zirconium trialuminide (space group I4/mmm), Al monovacancy, D023 structure / PBEsol + transition-state theory with r2SCAN vibrations (remark: the same calculation in r2SCAN missed its lab check on diffusion in compounds) / log₁₀ of the defect's own diffusivity parallel to c (cm²/s, not multiplied by defect concentration) at 300 °C -11.2
amorphous MoO₃ with 4.1 OH/nm² (model of the native oxide on Mo), inhibitor layer of butanal (bound by butanal → C4H8O*), 1.46 nm² cell / HSE06-D3(BJ)//r2SCAN+rVV10 (remark: r2SCAN+rVV10 missed its lab check on layers' densities and losses; one patch of a glass that a learned potential made; some protons have moved; this layer may not form) / reaction energy per added molecule from 4.1 to 4.8 per nm² -0.33 eV / reaction energy per added molecule from 4.8 to 5.5 per nm² 0.47 eV
CHCC* dissociation to CH* and C2* on Si-precovered, Si-terminated CoSi₂(111) (16.1 added atoms/nm²), 1.12 nm² cell / RPBE//rev-vdW-DF2 (remark: the barrier may be too high, as the path starts above the reactants' lowest state; the surface itself rearranges; the products may have a lower form, or attract) / reverse barrier height, E_b,rev, from products at infinite separation on the surface 0.92 eV
silicon oxidation by aqueous H₂O₂ in the cluster approximation (Si-Si bond of SiH₂(OH)-Si(OH)₃), 3 further explicit waters, etchant at 1 mol/L, multistep oxidation / PBE0-D3(BJ)/SMD//B3LYP-D4 (remark: this method missed its lab check; the change with temperature is unreliable) / log10 of the per-bond transition state theory rate in s⁻¹ at 80 °C in 1 M etchant 0.2
pyridine adsorbed on β-Si3N4(0001) with 6.0 F and 6.0 NH per nm², coverage 0.67 per nm², intact / RPA@PBEsol//r2SCAN+rVV10 (remark: not checked against measurements) / ΔE_ads (negative means binding) -0.38 eV
4H-SiC (space group P63mc), Mn on Si's site, 4H polytype, quasi-cubic (k) Si site, charge -2, 5 unpaired electrons, no free-carrier scattering, 1e20 defects/cm³, 300 K, relaxation-time approximation / PBEsol (partly with r2SCAN force constants) + T-matrix and Boltzmann transport (remark: the same calculation in r2SCAN missed its lab check on dopants that give free carriers; the defect's scattering is probably a little low; leaves out scattering by the defect's spin or reorientation) / frequency at which the cumulative κ_L reaches 50% of its total 2.6 THz / phonon mean free path at 50% cumulative thermal conductivity 1200 nm
alpha-Ga2O3 (space group R-3c), Zn on Ga's site, in the growth that favours it most, with chemical potentials relative to the elements of -2.65 eV for Zn and -3.53 eV for Ga / r2SCAN with HSE06 band edges (remark: not checked against measurements) / formation energy at the VBM for charge state +1 1.37 eV / formation energy at the VBM for charge state -1 3.62 eV / E_form (E_F at midgap) 1.30 eV
Mo₃Al (space group Pm3̄n), 0.2 at.% excess Al / RPBE + transition-state theory with r2SCAN vibrations (remark: the same calculation in r2SCAN missed its lab check on diffusion in compounds; a lower path may exist) / -d ln D/d(1/k_BT) at 300 °C, D being the net-transport (not tracer) diffusivity of Al 5.09 eV / log10 of the mass-transport (non-tracer) diffusion coefficient of Al in cm²/s at 100 °C -70.9 / log10 of the mass-transport (non-tracer) diffusion coefficient of Al in cm²/s at 300 °C -47.0 / log10 of the mass-transport (non-tracer) diffusion coefficient of Al in cm²/s at 400 °C -40.3